First-principles data

[transition-state theory on r²SCAN+rVV10 (no better than guessing on published processes)] (2×1)-reconstructed Si(100) with each dimer atom capped by a single H compared with amorphous SiO2 bearing 4.1 OH/nm², initial uptake of tricarbonyl(trimethylenemethane)ruthenium after the inhibitor acetic acid (100 Pa; a layer with a one-molecule gap in each cell wherever it stays), 10 Pa precursor partial pressure (remark: this method missed its lab check on sticking probabilities; first steps on ideal surfaces, not a film's selectivity; one patch of a glass that a learned potential made; the reference surface relaxed to a lower form; the slab has a lower form; this approach missed its lab check on selectivity; uptake on H-terminated Si is rough): log10 relative uptake rate (H-terminated Si vs. SiO2, 150 °C) = -2.7